Q: What does r2SCAN+U give for BiNiO(AsO4) [P-1]?
A: The maximum magnetic moment on an individual atom is 1.71 μB, the spontaneous magnetization is 0.00 T and the magnetic energy difference ΔE = E_other − EFM (lowest-energy other order) is -4 meV per magnetic atom.

Task: estimate the r2SCAN+rVV10 result for Ir4Si5 [P2_1/m].
Answer: formation energy from the elements -0.70 eV atom⁻¹

Q: What does r2SCAN give for L12 ScRh3?
A: The magnetic moment per atom is 0.00 μ_B/atom.

Q: What does r2SCAN give for the (211) facet of Ti2Ge [I4/mcm]?
A: The work function φ is 4.24 eV.

Q: What does r2SCAN give for RaSiO3 [P2_12_12_1]?
A: The atomic volume is 17.1 A^3/atom.

Q: What does HSE06 give for RbPbBr3 [Cmcm]?
A: The calculated smallest direct band-gap energy Eg,dir is 3.64 eV.

Q: What does r2SCANh give for Y17BiIr6O36 [P1]?
A: The formation energy from the elements is -2.97 eV atom⁻¹.

Q: What does HSE06 give for zircon-type DyAsO4 (remark: 4f levels left out)?
A: The calculated smallest direct band-gap energy Eg,dir is 6.08 eV.